Q: What does r²SCAN+rVV10 give for pyrochlore La2Hf2O7 (Fd-3m)?
A: The heat of formation is -3.9 eV/atom.

Q: What does DD-r²SCANH with spin-orbit coupling give for chalcopyrite GaAlAs2 (I-42d)?
A: The calculated energy gap is 2.1 eV.

Q: What does the study of a defect in HSE06 (with r²SCAN's lattice and size correction) give for an I-on-O substitution in monoclinic zirconium dioxide?
A: The HSE06 donor charge transition level below the conduction band minimum is 0.57 eV and the deepest defect level from the nearest band edge (HSE06) is 0.57 eV.

Task: estimate the r2SCAN result for the (110) surface of Ir32PdIn15B32 (C2/m, monoclinic).
Answer: surface energy per unit area 1.4 J/m2

Q: What does HSE06 give for c-sodium tetraselenophosphate?
A: The calculated Eg (direct) is 2.09 eV and the calculated band gap including spin-orbit coupling is 2.02 eV.

Task: estimate the r²SCAN+rVV10 result for GeSbSe (C2/m, monoclinic).
Answer: atomic volume 28 Å^3/atom

Task: estimate the r2SCAN result for CoNiB (Fmmm, orthorhombic).
Answer: atomic volume 9 Å^3/atom

Task: estimate the r2SCAN result for the (310) surface of Y16Zn7CrS32 (P-43m) (remark: may be polar).
Answer: surface energy per unit area 0.7 J/m2

Task: estimate the r2SCAN result for the (01-12) surface of Bi15Sc16TaS48 (R3, rhombohedral) (remark: may be polar).
Answer: surface energy per unit area 0.4 J/m2

Q: What does HSE06 give for Ca2AgSbO6 (P2_1/m, monoclinic)?
A: The calculated energy gap is 1.8 eV.

Task: estimate the HSE06 result for ZrNbN3 (Pnma, orthorhombic).
Answer: calculated energy gap 0.5 eV

Task: estimate the r²SCAN+rVV10, for its lowest face result for Ba2Ni2Ga (R-3m).
Answer: surface energy 0.34 J/m2 and work function Φ 2.78 eV

Task: estimate the r2SCAN result for Ti6ZnGa (Pm-3, cubic).
Answer: shear modulus 75 GPa and Young's modulus E 185 GPa

Q: What does HSE06 give for LaSc2N3 (P-3m1, trigonal)?
A: The calculated Eg (direct) is 1.19 eV, the calculated band gap including spin-orbit coupling is 0.63 eV, the ρ_calc is 5.56 g/cm^3 and the decomposition energy ΔEd (compound minus competing phases) is 184 meV/atom.

Task: estimate the r²SCAN+U result for the (001) surface of spiroffite (Mn2Te3O8).
Answer: E_ads(NH3) on a metal or metalloid ion -0.65 eV

Task: estimate the r2SCAN result for YTh3 (C2/m, monoclinic).
Answer: calculated energy gap 0.0 eV

Q: What does r²SCAN, at 300 K with vibrations give for MnPd2 (Pnma, orthorhombic)?
A: The phonon-corrected volume V at room temperature from the r2SCAN meta-GGA is 15.04 Å^3/atom.

Task: estimate the r²SCAN+rVV10 result for Sr2Sn (Pnma).
Answer: magnetic moment per atom 0.0 Bohr magnetons per atom

Q: What does r²SCAN+U give for normal spinel magnesium orthostannate?
A: The magnetic moment per atom is 0.0 Bohr magnetons per atom.

Q: What does r2SCAN give for the (301) surface of Cu8Si (I4/mmm)?
A: The r2SCAN molecular adsorption energy of CO2 is -0.09 eV.

Task: estimate the r2SCAN result for the (10-11) surface of La3IrPt (R3, rhombohedral).
Answer: surface energy per unit area 0.8 J/m2

Task: estimate the r2SCAN result for Sc3SbTe2 (R-3m, rhombohedral).
Answer: atomic volume 26 Å^3/atom

Task: estimate the r²SCAN+rVV10 result for Th3MgBi5 (P63/mcm).
Answer: ρ_calc 11.10 g/cm^3, decomposition energy ΔEd (compound minus competing phases) 40 meV/atom, cohesive energy 4.40 eV/atom and total density of states (TDOS) at EF 0.42 per eV per atom

Q: What does r2SCAN give for the (03-1) surface of Ti2Ta4Nb5 (P-1, triclinic)?
A: The vacuum work function is 4.7 eV.